Calculations on WAs2 (space group C2/m) with PBE yield a volume per atom of 17.3 Å³ per atom.